crystal, symmetry, system, theory, formation enthalpy [eV/atom], lab value
CsRbCu₂TiSnO₆, P2₁/m, -, r2SCAN+rVV10, -1.84, -
Ti5ON3, R3m, -, r2SCAN meta-GGA, -1.94, -
GaAlO₃, R32, -, HSE06 hybrid DFT, -2.53, -
In₂Te₂Se, R-3m, -, r2SCAN meta-GGA, -0.43, -
As₂Te₃, P2₁/c, -, r2SCAN+rVV10, 0.02, "As2Te3 (monoclinic, C2/m): formation enthalpy = -37.7 kJ/mol, or -0.0781 eV/atom (298.15 K)"
Ba(O₂)₂, C2/m, treated as non-magnetic, r2SCAN+rVV10, -1.30, -
Ca₆CrRuN₆, R3, -, r2SCAN meta-GGA, -0.97, -
LaCdB5O10, P21/c, -, r2SCAN meta-GGA, -2.71, -
ReCoAu₂Al₃, Cmcm, -, r2SCAN meta-GGA, -0.29, -
ordered Ta₀.₇₅Nb₀.₂₅N, P-6m2, -, r2SCAN meta-GGA, -1.34, -
HgMnTe₃O₁₂, P2/c, -, r2SCAN+U, -1.12, -
LiRh2Si2, P4/mbm, -, r2SCAN meta-GGA, -0.79, -
CuFe6Cr2Te6, P-1, -, r2SCAN meta-GGA, -0.07, -
Zr₃₁N₃₂, Pm-3m, -, r2SCAN meta-GGA, -1.92, -
Lu₂N, P6₃/mmc, -, r2SCAN meta-GGA, -1.20, -
Sc12AlSe16, P2/m, -, r2SCAN meta-GGA, -1.83, -
InNbO₃, P4mm, -, r2SCAN+rVV10, -2.23, -
ordered CaTe₀.₅Se₀.₅, P6₃/mmc, -, r2SCAN+rVV10, -2.10, -
Na₂Cd₁₅Si₈O₃₂, P-1, -, r2SCAN meta-GGA, -2.07, -
BaZr₄Ru₂Bi₂, P4/mmm, -, r2SCAN meta-GGA, -0.63, -
K₂Ni₂C₆O₁₅, R-3c, -, r2SCAN+U, -1.54, -
CsCaNdTe₃, Pmmn, -, vdW-DF-cx, -1.49, -
ThTe₂, Pnma, -, r2SCAN+rVV10, -1.42, -
Mo₄SiTe₈, F-43m, -, r2SCAN+rVV10, -0.24, -
ordered CsMg₄Sb₀.₃₇₅As₂.₆₂₅, P4mm, -, r2SCAN meta-GGA, -0.80, -
Ba3InN3, P63/m, -, r2SCAN meta-GGA, -0.51, -
CuSb₄I₁₁Br₈Cl₂₄, P-1, -, rev-vdW-DF2, -0.45, -
Cu₂MgAl₃PS₅, R3m, -, r2SCAN meta-GGA, -0.93, -
RbSr5Cr8P8, Cm, -, r2SCAN+rVV10, -0.75, -
Mg₄Co₇Ge, Amm2, -, r2SCAN meta-GGA, -0.04, -
K₈HfNb₇O₂₄, R3m, -, r2SCAN meta-GGA, -2.77, -
CsBa₅Ti₁₇NbSb₂₄, Fmm2, -, r2SCAN+rVV10, -0.74, -